First-principles data

compound & symmetry & method & result \\
\hline
YSnSe & I4/mmm & r²SCAN+rVV10 & Fermi-level DOS projected onto Y 4d orbitals (per eV per Y atom) 0.49; Fermi-level DOS projected onto Sn 5s orbitals (per eV per Sn atom) 0.041; Fermi-level DOS projected onto Sn 5p orbitals (per eV per Sn atom) 0.48; Fermi-level DOS projected onto Se 4p orbitals (per eV per Se atom) 0.089 \\
RhIr$_5$ & Cmmm, orthorhombic & r²SCAN & Fermi-level DOS projected onto Rh 4d orbitals (per eV per Rh atom) 0.84; Fermi-level DOS projected onto Ir 5d orbitals (per eV per Ir atom) 0.85 \\